Simulation summary

Compound  Symmetry  Method  Result  experiment
Pt2SnSe6  C2/m  HSE06 hybrid DFT  high-frequency dielectric constant 11.7; index of refraction (n) 3.42; n_max − n_min 0.960; optical reflectivity at photon energies below E_g 0.300; electronic part of the polarisability (α_el) 39.4 Å³ per formula unit  -
MgZrPt2Sb2  I-42d, #122  r2SCAN meta-GGA  high-frequency dielectric constant 19.2; ionic dielectric constant 3.80; index of refraction (n) 4.39; n_max − n_min 0.092; optical reflectivity at photon energies below E_g 0.395; electronic part of the polarisability (α_el) 26.3 Å³ per formula unit  -
CsLi2(OH)3  P2_1/m, #11  r2SCAN meta-GGA  high-frequency dielectric constant 2.55; ionic dielectric constant 5.37; index of refraction (n) 1.60; n_max − n_min 0.009; optical reflectivity at photon energies below E_g 0.053; electronic part of the polarisability (α_el) 8.31 Å³ per formula unit  -
SrAs2O6  P63/mcm  r2SCAN meta-GGA  high-frequency dielectric constant 3.26; ionic dielectric constant 5.84; index of refraction (n) 1.81; n_max − n_min 0.149; optical reflectivity at photon energies below E_g 0.083; electronic part of the polarisability (α_el) 11.5 Å³ per formula unit  -
cubic cerous oxide  -  r2SCAN+U and HSE06  high-frequency dielectric constant 3.88; ionic dielectric constant 12.9; index of refraction (n) 1.97; n_max − n_min 0.000; optical reflectivity at photon energies below E_g 0.107; electronic part of the polarisability (α_el) 10.3 Å³ per formula unit  Ce2O3 (P-3m1): refractive index 1.95
Gd5O4(SeO3)2Br3  C2/m, #12  r2SCAN and HSE06  high-frequency dielectric constant 3.79; ionic dielectric constant 14.6; index of refraction (n) 1.95; n_max − n_min 0.111; optical reflectivity at photon energies below E_g 0.103; electronic part of the polarisability (α_el) 39.9 Å³ per formula unit  -
Sr2Fe2OS2F2  I4/mmm, #139  HSE06 hybrid DFT  high-frequency dielectric constant 4.34; index of refraction (n) 2.08; n_max − n_min 0.242; optical reflectivity at photon energies below E_g 0.123; electronic part of the polarisability (α_el) 18.3 Å³ per formula unit  -
Ba4Ru3O10  Cmce, #64  PBEsol+U  high-frequency dielectric constant 14.8; ionic dielectric constant 30.1; index of refraction (n) 3.84; n_max − n_min 2.687; optical reflectivity at photon energies below E_g 0.345; electronic part of the polarisability (α_el) 48.0 Å³ per formula unit  -
Y2Se2S  Cmcm, #63  HSE06 hybrid DFT  high-frequency dielectric constant 7.00; index of refraction (n) 2.64; n_max − n_min 0.068; optical reflectivity at photon energies below E_g 0.204; electronic part of the polarisability (α_el) 19.7 Å³ per formula unit  -
sodium indate (NaInO2)  R-3m, #166  HSE06 hybrid DFT  high-frequency dielectric constant 3.43; index of refraction (n) 1.85; n_max − n_min 0.206; optical reflectivity at photon energies below E_g 0.089; electronic part of the polarisability (α_el) 5.28 Å³ per formula unit  -
MgScRhO4  Imma  r2SCAN meta-GGA  high-frequency dielectric constant 4.78; ionic dielectric constant 7.33; index of refraction (n) 2.19; n_max − n_min 0.233; optical reflectivity at photon energies below E_g 0.139; electronic part of the polarisability (α_el) 10.6 Å³ per formula unit  -
Ta3W(PO4)6  R3, #146  r2SCAN+U and HSE06  high-frequency dielectric constant 3.16; ionic dielectric constant 5.87; index of refraction (n) 1.78; n_max − n_min 0.022; optical reflectivity at photon energies below E_g 0.078; electronic part of the polarisability (α_el) 48.6 Å³ per formula unit  -
MgAl4O7  C2/c, #15  r2SCAN meta-GGA  high-frequency dielectric constant 2.69; index of refraction (n) 1.64; n_max − n_min 0.026; optical reflectivity at photon energies below E_g 0.059; electronic part of the polarisability (α_el) 11.6 Å³ per formula unit; ω_LO,max 995 cm⁻¹  MgAl4O7 (spinel, Fd-3m): refractive index 1.724 (at 589 nm, synthetic, alumina-rich)
YCuW2O8  P2/c  HSE06 hybrid DFT  high-frequency dielectric constant 4.95; index of refraction (n) 2.23; n_max − n_min 0.279; optical reflectivity at photon energies below E_g 0.144; electronic part of the polarisability (α_el) 19.9 Å³ per formula unit  -
yavapaiite-type SrGe(PO4)2  C2/m, #12  HSE06 hybrid DFT  high-frequency dielectric constant 2.73; index of refraction (n) 1.65; n_max − n_min 0.022; optical reflectivity at photon energies below E_g 0.060; electronic part of the polarisability (α_el) 12.8 Å³ per formula unit  -
Ca2NbWO6  P2_1/c, #14  r2SCAN+U and HSE06  high-frequency dielectric constant 7.29; ionic dielectric constant 15.7; index of refraction (n) 2.70; n_max − n_min 0.059; optical reflectivity at photon energies below E_g 0.211; electronic part of the polarisability (α_el) 19.8 Å³ per formula unit  -
Li2C5O5·2H2O  C2/c, #15  HSE06 hybrid DFT  high-frequency dielectric constant 2.90; index of refraction (n) 1.70; n_max − n_min 0.340; optical reflectivity at photon energies below E_g 0.068; electronic part of the polarisability (α_el) 16.0 Å³ per formula unit  -
SrCaNiF6  P-31c, #163  HSE06 hybrid DFT  high-frequency dielectric constant 2.06; index of refraction (n) 1.43; n_max − n_min 0.025; optical reflectivity at photon energies below E_g 0.032; electronic part of the polarisability (α_el) 8.56 Å³ per formula unit  -
LiSr3RuO6  R-3c, #167  r2SCAN and HSE06  high-frequency dielectric constant 4.23; ionic dielectric constant 11.3; index of refraction (n) 2.06; n_max − n_min 0.010; optical reflectivity at photon energies below E_g 0.120; electronic part of the polarisability (α_el) 18.4 Å³ per formula unit  -
Cu2Ga2Te3S  C2  r2SCAN and r2SCAN+rVV10  high-frequency dielectric constant 10.7; ionic dielectric constant 2.18; index of refraction (n) 3.27; n_max − n_min 0.063; optical reflectivity at photon energies below E_g 0.282; electronic part of the polarisability (α_el) 35.8 Å³ per formula unit  -
Na2PdP2O7  C2/c, #15  HSE06 hybrid DFT  high-frequency dielectric constant 2.68; index of refraction (n) 1.64; n_max − n_min 0.022; optical reflectivity at photon energies below E_g 0.058; electronic part of the polarisability (α_el) 13.3 Å³ per formula unit  -
Tl2Sn2S5  C2/c, #15  HSE06 hybrid DFT  high-frequency dielectric constant 6.94; index of refraction (n) 2.63; n_max − n_min 0.201; optical reflectivity at photon energies below E_g 0.202; electronic part of the polarisability (α_el) 37.1 Å³ per formula unit  -
Eu7Cl2F12  P-6  r2SCAN and HSE06  high-frequency dielectric constant 2.79; ionic dielectric constant 6.81; index of refraction (n) 1.67; n_max − n_min 0.009; optical reflectivity at photon energies below E_g 0.063; electronic part of the polarisability (α_el) 30.0 Å³ per formula unit  -
maximum microcline (KAlSi3O8)  -  r2SCAN meta-GGA  high-frequency dielectric constant 2.31; ionic dielectric constant 2.85; index of refraction (n) 1.52; n_max − n_min 0.008; optical reflectivity at photon energies below E_g 0.043; electronic part of the polarisability (α_el) 13.2 Å³ per formula unit  refractive index 1.525 (microcline, at 589 nm), size of the birefringence 0.007 (microcline, at 589 nm)
Rb3PbCl5  Pnma, #62  HSE06 hybrid DFT  high-frequency dielectric constant 2.85; index of refraction (n) 1.69; n_max − n_min 0.007; optical reflectivity at photon energies below E_g 0.066; electronic part of the polarisability (α_el) 25.2 Å³ per formula unit  -
BaFeF4  Cmc2_1, #36  PBEsol+U  high-frequency dielectric constant 2.61; ionic dielectric constant 9.06; index of refraction (n) 1.62; n_max − n_min 0.048; optical reflectivity at photon energies below E_g 0.055; electronic part of the polarisability (α_el) 7.53 Å³ per formula unit  -
monoclinic yttrium oxide hydroxide  -  HSE06 hybrid DFT  high-frequency dielectric constant 3.32; index of refraction (n) 1.82; n_max − n_min 0.060; optical reflectivity at photon energies below E_g 0.085; electronic part of the polarisability (α_el) 4.60 Å³ per formula unit  size of the birefringence 0.01 (at 589 nm)
MnFe(PO4)2  Pmn21  r2SCAN+U and HSE06  high-frequency dielectric constant 3.55; ionic dielectric constant 6.04; index of refraction (n) 1.89; n_max − n_min 0.110; optical reflectivity at photon energies below E_g 0.094; electronic part of the polarisability (α_el) 15.2 Å³ per formula unit  -
Cu2Al2Te3Se  C2  r2SCAN and r2SCAN+rVV10  high-frequency dielectric constant 8.25; ionic dielectric constant 1.64; index of refraction (n) 2.87; n_max − n_min 0.019; optical reflectivity at photon energies below E_g 0.234; electronic part of the polarisability (α_el) 34.5 Å³ per formula unit  -
Cd2TeSe  I-42d  r2SCAN and r2SCAN+rVV10  high-frequency dielectric constant 7.08; ionic dielectric constant 3.25; index of refraction (n) 2.66; n_max − n_min 0.009; optical reflectivity at photon energies below E_g 0.206; electronic part of the polarisability (α_el) 20.0 Å³ per formula unit  -
lithium orthoantimonate (Li3SbO4)  P2/c, #13  HSE06 hybrid DFT  high-frequency dielectric constant 3.21; index of refraction (n) 1.79; n_max − n_min 0.106; optical reflectivity at photon energies below E_g 0.080; electronic part of the polarisability (α_el) 7.62 Å³ per formula unit  -
Tm(SeO3)F  P2_1/c, #14  r2SCAN meta-GGA  high-frequency dielectric constant 3.42; ionic dielectric constant 7.12; index of refraction (n) 1.85; n_max − n_min 0.147; optical reflectivity at photon energies below E_g 0.089; electronic part of the polarisability (α_el) 8.27 Å³ per formula unit  -